First-principles data

HSE06 run on Cs4Hg3ZnIn2Ga2Te12 (space group C2/c) finished: calculated band gap = 1.78 eV
r²SCAN run on cubic YCo2In (space group Fm-3m) finished: calculated band gap = 0.00 eV
r²SCAN+rVV10 run on monoclinic K8Sr4Hg4BiSb3As4 (space group Pm) finished: calculated band gap = 0.15 eV
HSE06 run on trigonal NaAgTa2N4 (space group P-3m1) finished: calculated band gap = 2.10 eV
HSE06+D3 run on XeF2 (space group P63/mmc) finished: calculated band gap = 5.00 eV
HSE06 run on triclinic Ca9Sn3Si4O16I8 (space group P1) finished: calculated band gap = 3.75 eV
r²SCANh run on monoclinic YTiTaO6 (space group P21/c) finished: calculated band gap = 4.88 eV
HSE06 run on Na3PO4 (space group I-42m) finished: calculated band gap = 5.70 eV
HSE06 run on orthorhombic Mg2SnSe4 (space group Cmmm) finished: calculated band gap = 1.11 eV
HSE06 run on tetragonal BeGe2Si3As2 (space group P-4m2) finished: calculated band gap = 1.21 eV
r²SCAN run on tetragonal MgTi4C4O (space group I4/mmm) finished: calculated band gap = 0.00 eV
r²SCAN+U+rVV10 run on monoclinic V3BrCl2F6 (space group C2/m) finished: calculated band gap = 0.80 eV
HSE06 run on tetragonal YOBr (space group P4/nmm) finished: calculated band gap = 5.77 eV
HSE06 run on cubic Be4WO7 (space group F-43m) finished: calculated band gap = 4.06 eV
r²SCAN run on monoclinic Cs2HgZn2GeTe6 (space group C2/c) finished: calculated band gap = 0.84 eV
HSE06 run on tetragonal Ga8Sn3Te17 (space group P4) finished: calculated band gap = 1.07 eV
r²SCAN run on tetragonal PbLa2S4 (space group I-42d) finished: calculated band gap = 2.44 eV
HSE06 run on orthorhombic Ho2HfO2N2 (space group Pbam) (remark: 4f levels left out) finished: calculated band gap = 1.94 eV
HSE06+D3 run on CuAuAl2Te4 (space group I-4) finished: calculated band gap = 2.01 eV
HSE06 run on orthorhombic AlTi2AsO8 (space group C222) finished: calculated band gap = 4.03 eV
HSE06 run on trigonal K2Al4GeSiAs2 (space group P3m1) finished: calculated band gap = 0.76 eV
GGA-PBEsol run on trigonal Ti4Si2N7 (space group P-3m1) finished: calculated band gap = 0.00 eV
r²SCAN+U run on CuNiO2 (space group C2/m) finished: calculated band gap = 1.53 eV [measured: CuNiO2 (phase not stated): band gap = 2.4 eV (sol-gel film on p-Si)]
HSE06 run on orthorhombic Ga3B17N18 (space group Amm2) finished: calculated band gap = 3.36 eV